DFT results

Calculations on ordered AlP0.8As0.2 [Cm, monoclinic] with r2SCAN+D4 (remark: doubtful: it includes the strain energy of another functional's geometry) yield a heat of formation of -0.71 eV/atom.
With r2SCAN+D3(BJ), we obtain for TaNb3S8 [Imm2] a heat of formation of -1.27 eV/atom.